Formula & Space group & Case & Theory & Result \\
\hline
ordered Mg$_{0.5}$Zn$_{0.5}$O(11$\bar{2}$0) & P3m1 & thickness t = 4.9 Å & DFT-PBEsol & surface energy σ 1.28 J/m^2 \\
Hf$_2$ZrNb$_2$S$_{10}$ & Cm & - & PBE+D3(BJ) & density of states within about 0.4 eV of the Fermi energy 0.300 states/eV per atom \\
ScCuOTe & Pmm2 & - & DFT-PBE & unit-cell edge length a 3.957 Å; b lattice parameter 4.109 Å; lattice parameter c 4.585 Å \\
W$_3$Mo$_4$ & R3m & $\mathrm{Cr_{W}}$ center (next to 4 Mo and 4 W), 1 of 12 replaced & DFT-PBEsol & substitution energy 0.33 eV \\